Bi3SbTe6 (space group P21/m) by DFT-HSE06 -> calculated smallest direct band-gap energy Eg,dir 1.00 eV
Y2MgTe4 (space group #2), no spin by r²SCAN+rVV10 -> volumetric mass density 5.22 g/cm³, cohesive energy (E_coh) 4.39 eV atom⁻¹
WNi3 (space group C2/m) by DFT-r2SCAN -> net magnetic moment μ 0.00 Bohr magnetons per atom
Ge2Sb2Te5 (space group #166) by vdW-DF3-opt2 -> net magnetic moment μ 0.00 Bohr magnetons per atom
CrP2O7 (space group #2) by r²SCAN+U -> ΔEf -2.29 eV atom⁻¹
Pb2S (space group #12) by r²SCAN+rVV10 -> ΔEf -0.41 eV atom⁻¹
Ta2NbCo9 (space group #164) by DFT-r2SCAN -> ΔEf -0.05 eV atom⁻¹
Mg2SeBr2 (space group #166) by r²SCAN+rVV10 -> ΔEf -1.61 eV atom⁻¹
Ag2Ge2RuS5 (space group P1) by r²SCAN+rVV10 -> ΔEf -0.31 eV atom⁻¹
SrHo2O4 (space group Pnma) by r²SCAN+rVV10 -> volume per atom 14.2 Å3/atom
ScNi4Si3 (space group #194) by DFT-r2SCAN -> ΔEf -0.59 eV atom⁻¹
Fe2SBr2 (space group #62) by r²SCAN+rVV10 -> volumetric mass density 4.88 g/cm³, decomposition energy (negative if stable) 20 meV atom⁻¹, cohesive energy (E_coh) 3.79 eV atom⁻¹
NiTiB6N6F6 (space group P312) by r²SCAN+rVV10 -> incompressibility 94 GPa
Ba2NiPdO5 (space group #14) by r²SCAN+U -> ΔEf -1.87 eV atom⁻¹
ZnHfN2 (space group #29) by DFT-r2SCAN -> ΔEf -1.16 eV atom⁻¹
InAlSnO5 (space group #9) by r²SCAN+rVV10 -> calculated band-gap energy 2.66 eV
Be5Te3Se2 (space group I-4m2) by DFT-r2SCAN -> ΔEf -0.62 eV atom⁻¹
Ti3BO (space group Cmcm) by DFT-r2SCAN -> volume per atom 11.5 Å3/atom
(1 0 1) kesterite Cu2MgSnS4 surface by r²SCAN+rVV10 -> specific surface energy 0.68 J/m²
Mg7Fe22O40 (space group Cm) by r²SCAN+U -> net magnetic moment μ 1.16 Bohr magnetons per atom
MgSc2O4 (space group #62) by DFT-HSE06 -> calculated smallest direct band-gap energy Eg,dir 5.59 eV
Ni2NbSi (space group Cmcm) by DFT-r2SCAN -> ΔEf -0.53 eV atom⁻¹
IrO2(NO2)(NO3) (space group P312) by r²SCAN+rVV10 -> calculated band-gap energy 0.00 eV
(1 0 0) La14Cr14O39 surface (space group #5) by r²SCAN+U -> ionisation energy 4.37 eV